gas-phase dissociative attachment (e + Fe(CO)₂(NO) → NO⁻ + Fe(CO)₂) | ωB97M-V//ωB97X-D3(BJ) (remark: not checked against measurements; the double hybrid and the other functionals disagree; spin-contaminated) | thermochemical threshold energy at 0 K 1.83 eV
LaAu (Cmcm), axes a < c < b | r2SCAN + Boltzmann transport with electron-phonon scattering (remark: this method missed its lab check) | phonon-limited resistivity at 295 K (along a) 21.8 μΩ cm | phonon-limited resistivity at 295 K (along b) 26.6 μΩ cm | phonon-limited resistivity at 295 K (along c) 22.6 μΩ cm | phonon-limited resistivity at 295 K (from the conductivity's mean over directions) 23.5 μΩ cm | electron mean free path at 295 K, as ρλ over the phonon-limited resistivity 6.98 nm
amorphous In-Ga-Zn oxide (In:Ga:Zn = 5:1:6), O atom (bonded to 2 In, 1 Ga and 1 Zn; 3.15 Å from the defect) at an O vacancy (charge 0; the missing O was bonded to 4 In; nearest metals In at 1.5 Å, In at 2.1 Å, In at 2.2 Å, In at 2.6 Å and Zn at 3.7 Å) | r²SCAN (remark: not checked against measurements; a learned potential made the glass; with the core hole its sign may differ) | initial-state O 1s binding-energy shift (relative to its element's mean in the defect-free film) 0.08 eV | initial-state O 1s binding-energy shift (relative to the same atom without the defect) -0.11 eV
gaseous AsH2(NEt2), name: (diethylamino)arsine | binary-encounter-Bethe (BEB) theory on Hartree-Fock orbitals with an ωB97M-V threshold (remark: not checked against measurements) | total electron-impact ionization cross section at 10 eV 0.343 Å² | total electron-impact ionization cross section at 12 eV 1.05 Å² | total electron-impact ionization cross section at 15 eV 2.65 Å² | total electron-impact ionization cross section at 20 eV 6.46 Å² | total electron-impact ionization cross section at 30 eV 12.1 Å² | total electron-impact ionization cross section at 50 eV 16.7 Å²
PtSbS (P213), r2SCAN structure | LAK + Boltzmann transport with a constant mean free path (remark: the same calculation in r2SCAN missed its lab check; the mean Hall coefficient's sign depends on the scattering that is assumed) | ordinary weak-field Hall coefficient at 295 K (negative if electron-like) 6.31 ×10⁻¹⁰ m³/C
water-induced splitting of the Si–N linkage of Si(NH₂)(OH)₂-NH₂ (a molecular model of silicon nitride) in aqueous media, 3 further explicit waters, in pure water, associative path | ωB97M-V/SMD//B3LYP-D4 (remark: this method missed its lab check) | electronic energy of the reactant complex relative to the separated reactants -43.1 kJ/mol | electronic energy of the first transition state relative to the separated reactants (Si-O forms) 6.1 kJ/mol | electronic energy of the first intermediate relative to the separated reactants (adduct) 3.0 kJ/mol | electronic energy of the second transition state relative to the separated reactants (H transfer) 3.4 kJ/mol | electronic energy of the second intermediate relative to the separated reactants (adduct) -6.1 kJ/mol | electronic energy of the third transition state relative to the separated reactants (2 H transfers) -1.7 kJ/mol
Zr5Sn3 (P63/mcm), r2SCAN structure | PBEsol + Boltzmann transport with a constant mean free path (remark: not checked against measurements) | transverse orbital magnetoresistance Δρ/ρ (averaged over three axes, with field times mean free path at 100 T nm) 2.1 % | transverse orbital magnetoresistance Δρ/ρ (averaged over three axes, with field times mean free path at 1000 T nm) 46 % | longitudinal orbital magnetoresistance Δρ/ρ (averaged over three axes, with field times mean free path at 100 T nm) 0.90 % | longitudinal orbital magnetoresistance Δρ/ρ (averaged over three axes, with field times mean free path at 1000 T nm) 16 %
interstitial H in amorphous InGaZnO4 of low density (5.24 g/cm³), 168-atom sample no. 4, Fermi level at the conduction band minimum, against ½H2 | HSE06 (remark: a learned potential made the glass; the activation energy is too high, to judge by measurements) | lowest formation energy plus long-range migration barrier (charge +1) 0.37 eV
Si(100) 2×1 with both atoms of every dimer bearing one Cl, and F in place of 0.8 Cl per nm², 1.18 nm² cell | r2SCAN+rVV10 (remark: this method missed its lab check on level shifts) | highest occupied level of the slab's upper half (relative to vacuum) -6.24 eV | lowest unoccupied level of the slab's upper half (relative to vacuum) -4.96 eV
gas-phase reaction Ge2H6 + NH3 → GeH3(NH2) + GeH4 | transition-state theory on PBE0-D3(BJ) (remark: not checked against measurements; the barrier from the reactants' complex may be much higher) | log10 of the rate per molecule in s⁻¹ under 100 Pa of the co-reactant (200 °C) -15.2 | log10 of the rate per molecule in s⁻¹ under 100 Pa of the co-reactant (300 °C) -11.9 | log10 of the rate per molecule in s⁻¹ under 100 Pa of the co-reactant (400 °C) -9.6
polar Pca2₁ phase of HfO₂ with 3.12 cat.% Mg and compensating vacancies on 1.56% of O sites, (001) film at +1% biaxial strain, one quasi-random Hf31MgO63 cell, lowest unconstrained path found for polarization reversal in 32 formula units | PBEsol (remark: not checked against measurements; the path passes a structure below both polar states) | switching barrier 31.5 meV per formula unit
aqueous Ge-Si scission with F⁻ as the etching species (Ge(SiH₃)F₂-SiH₃ cluster for SiGe), 3 further explicit waters, etchant at 1 mol/L, associative path | ωB97M-V/SMD//B3LYP-D4 (remark: this method missed its lab check) | electronic energy of the third intermediate relative to the separated reactants (with the bond broken and a new group on the center) 63.4 kJ/mol | electronic energy of the fourth transition state relative to the separated reactants (H transfer) 67.9 kJ/mol | electronic energy of the product complex relative to the separated reactants -95.4 kJ/mol
perovskite SrTiO₃ with 3 Ti replaced by Zr in a supercell of 8 formula units, one quasi-random cell, stress-free, space group P1, pseudocubic axes a ≤ b ≤ c, single domain at 0 K and fixed strain | LDA (remark: the same calculation in r2SCAN+rVV10 missed its lab check; the cell is polar, so this may be a frozen ferroelectric's response; omits the quantum motion that keeps real SrTiO3 non-polar) | mean static permittivity 82.3 | static permittivity along a 86.7 | static permittivity along b 88.1 | static permittivity along c 72.0
4H-SiC, Na-on-Si substitution (Na_Si), 4H polytype, quasi-cubic (k) Si site, charge -3, no free-carrier scattering, 1e20 defects/cm³, 300 K, relaxation-time approximation | PBEsol (partly with r2SCAN force constants) + T-matrix and Boltzmann transport (remark: the same calculation in r2SCAN missed its lab check on dopants that give free carriers; the defect's scattering is probably a little low; from a small supercell, whose images affect the defect strongly) | phonon frequency (below which 50% of the heat is carried) 3.1 THz | phonon mean free path (below which 50% of the heat is carried) 1200 nm
ZnO, Nb-on-Zn substitution (Nb_Zn) | r2SCAN with HSE06 band edges + a polaron self-interaction correction (remark: less sure for a partly filled d or f shell; an unsure finite-size correction; the host's gap may be too narrow) | transition level above valence band (+3/+2) 1.89 eV | transition level below conduction band (+3/+2) 0.65 eV
amorphous Ga₂O₃ (a-Ga₂O₃), O atom (bonded to 3 Ga at 1.85 to 1.98 Å) (the lower in coupling of 2 such), defect-free, quenched sample 3 | r2SCAN with semicore states (remark: such values missed their lab check; a learned potential made the glass) | quadrupole coupling C_Q of ¹⁷O -3.52 MHz
amorphous SiO₂ with 4.1 OH/nm², bis(ethylcyclopentadienyl)ruthenium adsorbed on a full inhibitor layer of butyl(dimethylamino)dimethylsilane (bound by SiMe2(nBu)(NMe2) + H* → SiC6H15* + C2H7N; 2.1 per nm²), 1.45 nm² cell | rev-vdW-DF2//r2SCAN+rVV10 (remark: not checked against measurements; one patch of a glass that a learned potential made; the slab has a lower form) | molecular adsorption energy (negative if bound) -0.68 eV
H₂O on Mo(110) | rev-vdW-DF2 | shortest bond from adsorbate O to surface Mo 2.30 Å | O-H bond length within the adsorbate 0.98 Å
clean TiN (100) facet, reaction Ru(tmm)(CO)3 → Ru(tmm)(CO)2* + CO* (Ru(tmm)(CO)3 = tricarbonyl(trimethylenemethane)ruthenium) at a full inhibitor layer of 1-hexyne (bound by BuCCH → C6H9* + ½ H2; 5.6 per nm²), 1.78 nm² cell | optB88-vdW//r2SCAN+rVV10 (remark: not checked against measurements; the inhibitors move aside, over an unknown barrier) | reaction energy (from the separated reactants to the adsorbed products) 1.36 eV
amorphous In₂O₃ (a-In₂O₃), In atom (bonded to 6 O at 2.11 to 2.28 Å), defect-free, quenched sample 2 | LAK on r2SCAN geometries (remark: such values missed their lab check, which had only other elements; a learned potential made the glass) | quadrupole coupling C_Q of ¹¹⁵In 115 MHz
the gas-phase reaction Ru(iPr-amd)2 → Ru(iPr-amd) + iPr-amd, iPr-amd: N,N'-diisopropylacetamidinato | a collision-limit estimate on r2SCAN-D4//PBE0-D3(BJ) (remark: not checked against measurements; a ground state's spin is unsure) | log10 of an upper bound on the high-pressure rate constant in s⁻¹ (200 °C) -24.0 | log10 of an upper bound on the high-pressure rate constant in s⁻¹ (300 °C) -15.9 | log10 of an upper bound on the high-pressure rate constant in s⁻¹ (400 °C) -10.3
elementary step NH* → H* + N* on F/Rh(111) (F precoverage 13.9 nm⁻²), 1.01 nm² cell | r2SCAN+rVV10//rev-vdW-DF2 (remark: the same calculation in rev-vdW-DF2 missed its lab check on clean surfaces' barriers; the slab's lower magnetic state isn't used) | activation barrier from the adsorbed reactant 2.02 eV | energy of the transition state less that on the clean surface, both relative to the gas 2.11 eV
CH₃C(O)CHCCH₂ on the Si-terminated (111) surface of NiSi₂ | optB88-vdW//rev-vdW-DF2 (remark: the same calculation in rev-vdW-DF2 missed its lab check) | adsorption energy (negative if bound) -2.82 eV | formation energy (against CH4(g), H2O(g) and H2(g)) 4.32 eV
Mo(CO)₆ on Ir(111) precovered with 0.25 ML O in fcc sites, (2×2) cell, coverage 0.98 per nm², intact | r2SCAN+rVV10 (remark: partly dissociated, with a bond stretched by over 18%; at best metastable, as a reacted form is lower in r2SCAN+rVV10; a bond of the surface opens) | deformation energy of the surface 3.24 eV | deformation energy of the adsorbate 2.32 eV | interaction energy of the deformed adsorbate and surface -7.51 eV | nonlocal dispersion term of the adsorption energy -0.74 eV
polar orthorhombic Hf₀.₅Zr₀.₅O₂ with C substituting for 6.25% of the cations, stress-free, one quasi-random Hf15Zr15C2O64 cell | HSE06 (remark: not checked against measurements) | lattice constant a 5.255 Å | lattice constant b 5.058 Å | lattice constant c 5.072 Å
gas-phase EI fragmentation pathway AlO₂ + e⁻ → AlO + O⁺ + 2e⁻ | r2SCAN-D4//ωB97X-D3(BJ) (remark: not checked against measurements) | thermochemical threshold energy at 0 K 17.72 eV
gas-phase abstraction Ru(cymene)(tmm) + H → Ru(cyclo[C(C(CH3)2)CHCHC(CH3)CHCH])(tmm) + H2, cymene: p-cymene, tmm: trimethylenemethane | ωB97X-D3(BJ) | reaction entropy at 298 K and 1 bar 21.6 J/(mol K) | zero-point contribution to the reaction enthalpy -10.6 kJ/mol
polar orthorhombic ZrO₂ with Ge substituting for 6.25% of the cations, clamped to the polar phase's (111) plane at -1% biaxial strain, in its own lowest orientation, one quasi-random Zr30Ge2O64 cell | LDA (remark: not checked against measurements) | shortest edge of the pseudocubic cell 4.977 Å | middle edge of the pseudocubic cell 4.991 Å | longest edge of the pseudocubic cell 5.215 Å
GaN, Fe-on-Ga substitution (Fe_Ga), charge 0, spin 5/2, about C3v symmetry, nucleus: Ga with 4 N at 1.94 to 1.95 Å, 3.19 Å from the atom with the most spin, mean of 6 alike | r2SCAN on HSE06 geometries | net spin on the atom (in its Voronoi cell) 0.011 electrons
TaN(10-11) surface reaction Ta(NH)F₂* → Ta(NH)F* + F* (ε phase, N-terminated slab) | harmonic transition-state theory on r2SCAN+rVV10//rev-vdW-DF2 (remark: the same calculation in rev-vdW-DF2 missed its lab check on barriers; an earlier saddle may be higher) | log10 of the forward rate constant in s⁻¹ (200 °C) 4.8 | log10 of the forward rate constant in s⁻¹ (300 °C) 6.2 | log10 of the forward rate constant in s⁻¹ (400 °C) 7.2 | log10 of the backward rate constant in s⁻¹ (300 °C, per site at unit coverages) 4.2
orthorhombic Rh₂Si (Pnma), antisite Rh on the Si sublattice (Rh_Si) | PBEsol + dilute-defect thermodynamics (remark: not checked against measurements) | effective formation energy at low temperature (stoichiometric crystal) 1.55 eV
isolated Ru adatom on the bare InAs(110) surface | PBEsol (remark: the same calculation in r2SCAN+rVV10 missed its lab check on barriers; the adatom is metastable, as it's lower once it enters or rearranges the surface; it may sink or react before it hops; assumes that the spin changes freely along the path; functionals disagree on its spin) | hopping diffusion barrier in the easiest direction 1.200 eV